First-principles data

α-gallium nitride, Ti_i center, charge +4, atom: Ga with 4 N at 1.83 to 2.25 Å, 1 Ti at 2.58 Å and 1 Ga at 2.64 Å, 2.6 Å from the defect
functional: r²SCAN
Bader charge of Ga (ground state): 1.56 e
change in the Bader charge of Ga (from the perfect crystal): -0.05 e

cleavage of the Si–Si bond in the Si cluster model Si(SiH3)F2-SiH3 by aqueous HF2⁻, microsolvated with 1 extra H2O, 1 mol·L⁻¹ etchant, associative (via adduct)
functional: ωB97M-V/SMD//B3LYP-D4
remark: this method missed its lab check; with so few waters the separated reactants lie too high, so the etchant seems too reactive
electronic energy of the reactant complex relative to the separated reactants: -29.4 kJ/mol
electronic energy of the first intermediate relative to the separated reactants (adduct): -63.6 kJ/mol
electronic energy of the second transition state relative to the separated reactants (Si-Si breaks): -3.7 kJ/mol
electronic energy of the second intermediate relative to the separated reactants (with the bond broken and a new group on the center): -9.5 kJ/mol
electronic energy of the third transition state relative to the separated reactants (Si-F forms and 2 H transfers): -4.2 kJ/mol
electronic energy of the product complex relative to the separated reactants: -203.4 kJ/mol

CHCHCHCHCH adsorbed on Pt(111)
functional: RPBE//rev-vdW-DF2
remark: the same calculation in rev-vdW-DF2 missed its lab check
formation energy (against CH4(g) and H2(g)): 6.38 eV

CH3O adsorbed on Mo(321) precovered with 3.6 N(CH3)2 per nm², 1.11 nm² cell
functional: rev-vdW-DF2
shortest bond from adsorbate O to surface Mo: 2.12 Å
C-H bond length within the adsorbate: 1.10 Å
C-O bond length within the adsorbate: 1.44 Å

amorphous indium zinc oxide with an atomic In:Zn ratio of 2:1, O atom (bonded to 3 In and 1 Zn; 3.61 Å from the defect) at an O vacancy holding two H (charge 0; as two H on metals; the missing O was bonded to 1 In and 2 Zn; nearest metals Zn at 2.0 Å, In at 2.1 Å, Zn at 2.3 Å, In at 3.4 Å and In at 3.4 Å)
functional: r²SCAN
remark: not checked against measurements; a learned potential made the glass; with the core hole its sign may differ
initial-state O 1s binding-energy shift (relative to its element's mean in the defect-free film): 0.33 eV
initial-state O 1s binding-energy shift (relative to the same atom without the defect): -0.06 eV

RhH(CO)4* dissociation into RhH(CO)3* and CO* on Rh(111)
functional: harmonic transition-state theory on optB88-vdW//rev-vdW-DF2
remark: the same calculation in rev-vdW-DF2 missed its lab check on barriers; a ligand is bound by another atom than usual; the barrier may be far too high, as the path may not begin at the reactant's lowest pose; it probably has a faster way to split
log10 of the backward rate constant in s⁻¹ (300 °C, per site at unit coverages): 1.2

bare AlN(10-10), C atom (in C4H10Al; bonded to 2 H, C and Al, and to Al of the surface) of reacted AlEt3 (split into C4H10Al (on Al and N) and C2H5 (on Al)), coverage 1.08 per nm²
functional: r2SCAN+rVV10
remark: other products may be lower
shortest bond length C-H: 1.09 Å
longest bond length C-H: 1.12 Å
bond length C-C: 1.55 Å
bond length C-Al: 2.17 Å
bond length C-Al (to the surface): 2.16 Å
height above the adsorbate-free surface's top heavy atom: 2.1 Å

gaseous Ge(SMe)4, name: tetrakis(methanethiolato)germane
functional: binary-encounter-Bethe (BEB) theory on Hartree-Fock orbitals with an ωB97M-V threshold
remark: not checked against measurements
total electron-impact ionization cross section at 10 eV: 0.869 Å²
total electron-impact ionization cross section at 12 eV: 2.83 Å²
total electron-impact ionization cross section at 15 eV: 6.56 Å²

a-Al2O3 with F (reconstructed), one impact of a neutral 25 eV H atom, θ = 0° from the surface normal, impact parameter b = 1.32 Å (F, height 0.7 Å) and 1.45 Å (Al, depth 0.5 Å), T_slab = 0 K, depth = 0 at the topmost host atom, negative above
functional: r2SCAN molecular dynamics
remark: one trajectory, not a mean; a learned potential made the glass
depth of the projectile (at 0.1 fs): -3.23 Å
depth of the projectile (at 1 fs): -2.60 Å
depth of the projectile (at 2 fs): -1.97 Å
depth of the projectile (at 2.9 fs): -1.34 Å
depth of the projectile (at 3.8 fs): -0.72 Å
depth of the projectile (at 4.7 fs): -0.09 Å

amorphous In-Ga-Zn oxide (In:Ga:Zn = 1:4:1), O atom (bonded to 1 In and 2 Ga; 3.64 Å from the defect) at interstitial H (charge +1; as a hydroxyl; nearest metals Ga at 2.5 Å, Ga at 2.5 Å, Ga at 2.8 Å, Ga at 2.8 Å and In at 3.0 Å)
functional: LAK on r2SCAN geometries
remark: such values missed their lab check; a learned potential made the glass
quadrupole coupling C_Q of ¹⁷O: 4.39 MHz

hydrogen interstitial close to the amorphous La2O3/amorphous SiO2 interface, site in a-SiO2 at 4.2 Å from interface no. 1, bound to 1 O in the +1 state and to 1 Si in the -1 state, Fermi energy at the a-La2O3 valence band edge, vs. H2 molecules
functional: HISS
remark: one site in one model; not checked against measurements
formation energy (charge 0): 2.26 eV

hydroxylated monoclinic HfO2(-111), with 2.3 terminal OH and 2.3 bridging OH per nm², reaction O-H* + SiMeCl3 → O-SiMeCl2* + HCl (first ligand exchange), 1.31 nm² cell
functional: RPBE//r2SCAN+rVV10
remark: r2SCAN+rVV10 missed its lab check on barriers; a lower path may exist
activation barrier (from the start of the path): 0.63 eV
transition-state energy (relative to the separated reactants): 1.02 eV
reverse barrier (from an intermediate): 1.22 eV
overall barrier (largest rise from any state to a later one, desorption included): 1.02 eV

titanium disilicide (TiSi2) (Cmcm), Ca diffusion via vacancies, on the Si site, paired with a V_Si, axes a < c < b, rich limits from the pure elements or spontaneous vacancy formation, competing phases ignored
functional: PBEsol on r2SCAN geometries
remark: the same calculation in r2SCAN missed its lab check; diffusion in real samples may be far faster
activation energy of diffusion with equilibrium vacancies (Ti-rich): 0.55 eV
activation energy of diffusion with equilibrium vacancies (Si-rich): 1.56 eV

aluminum (Al) (Fm-3m), interstitial-substitutional N-S pair, with S replacing Al and displaced from the ideal lattice site,, 108-site supercell, N–S distance 4.54 Å, no shared host neighbors, N coordinated by 4 Al and S by 3 Al
functional: RPBE on rescaled r2SCAN geometries
remark: not checked against measurements; may include binding to the vacancy beside S; may not be converged with the k-mesh
binding energy (positive if they attract): 0.064 eV

α-cristobalite SiO2(101) with 4.9 single silanols per nm², band of the torsion of OH bonded to Si (one mode per cell) at the reacting site before the step O-HfI3* + H2S → O-HfI2(SH)* + HI (earlier: HfI4 binds at O-H and loses I as HI), 1.6 nm² cell
functional: GGA-PBEsol
remark: such values missed their lab check in r2SCAN+rVV10
harmonic wavenumber: 477 cm-1

aqueous cleavage of the Si-O bond of Si(OH)2-O in the ring Si(OH)2O(SiH2O) (a cluster model of strained SiO2) by HO2⁻ (keeping its O-O bond), 3 additional explicit water molecules, 1 M etchant, associative mechanism
functional: PBE0-D3(BJ)/SMD//B3LYP-D4
remark: this method missed its lab check; another of the molecules may react from a side branch more easily
Gibbs energy barrier at 25 °C (largest rise from the reactants or any minimum reached first): 37.8 kJ/mol
log10 of the Eyring rate per bond in s⁻¹ (25 °C, 1 mol/L of etchant): 6.2